First-principles data

Q: What does ωB97M-V/SMD//B3LYP-D4 with no outer waters give for Hg(C$_2$H$_8$N$_2$)$_2$²⁺ (aq) (roughly tetrahedral, singlet, ligand bound by 4 amine N; ligand, in any protonation state: ethylenediamine)?
A: The minimum Hg–N(amine) Wiberg bond order is 0.20 and the max. Wiberg bond order Hg···N (ligand amine) is 0.22.